Calculated properties

Q: What does r2SCAN+U give for Na$_3$Mn$_2$SbO$_6$ (C2/m, monoclinic) (300 K)?
A: The 3rd-order/2nd-order force ratio in percent for thermal displacements with classical statistics is 18, the percentage share of four-phonon interactions in the scattering of heat-conducting phonons is 10 and the percentage contribution of tunneling to thermal conductivity is 6.